Simulation summary

Compound & Method & Remark & Segregation energy from the same defect in bulk NiSi (negative if bound) [eV] \\
\hline
diffusion of the pair of substitutional Al and a vacancy on Si sites along the (110) twin boundary in MnP-type NiSi & DFT-r2SCAN & not checked against measurements & -0.94 \\